DFT results

Hf4C3N [R-3m, #166] was studied in r²SCAN, where its colour CIELAB (L*) equals 63, its colour CIELAB (a*) equals -4, its colour CIELAB (b*) equals -7 and its colour CIELAB (C*) equals 8.

Hf3PdPt2Zn2Al [Amm2] was studied in r²SCAN, where its resistivity times mean free path along worst axis equals 50.1 ×10⁻¹⁶ Ω m².